Ni3Al7 [Im-3m] | DFT-PBEsol | elastic shear modulus: 73 GPa | tensile modulus: 184 GPa
DyNi2Ga [Pmma] | DFT-r2SCAN | elastic shear modulus: 52 GPa | tensile modulus: 135 GPa
Zn3BeSe4 [P-43m] | r2SCAN+rVV10 | elastic shear modulus: 35 GPa | tensile modulus: 89 GPa
Cu4Au3Al2 [P-1] | DFT-r2SCAN | elastic shear modulus: 33 GPa | tensile modulus: 93 GPa
GaCrO3 [R-3] | DFT-r2SCAN | elastic shear modulus: 107 GPa | tensile modulus: 278 GPa
spinel nickel orthogermanate | r2SCAN+U+rVV10 | elastic shear modulus: 92 GPa | tensile modulus: 240 GPa
NaLuTe2 [R-3m] | r2SCAN+rVV10 | elastic shear modulus: 24 GPa | tensile modulus: 58 GPa
Cu2ZnB2O6 [P21/c] | r2SCAN+U | elastic shear modulus: 40 GPa | tensile modulus: 104 GPa